DFT results

Within DFT-PBEsol, Ni substituting for Pt in Pt2Si [I4/mmm] (1 in 16) is found to have an energy of substitution of 0.47 eV.